Simulation summary

crystal & space group & measured & theory & formation energy per atom [eV atom⁻¹] \\
\hline
kesterite CZTSe & - & formation enthalpy = -391.91 kJ/mol (298 K, calorimetry from elements) & HSE06 & -0.53 \\
BaAg$_{2}$Sn$_{2}$ & No. 139 & - & r²SCAN+rVV10 & -0.45 \\
fergusonite lutetium niobate & No. 15 & - & r2SCAN & -3.43 \\
LiCeF$_{5}$ & No. 88 & - & r²SCAN+rVV10 & -3.79 \\
AgTa$_{3}$O$_{8}$ & No. 72 & - & r2SCAN & -2.73 \\
ZnAlPS & No. 160 & - & r2SCAN & -0.87 \\
Ca$_{3}$ZnS$_{4}$ & No. 215 & - & r2SCAN & -1.79 \\
CaMnF6 & R-3 & - & r²SCAN+U & -3.21 \\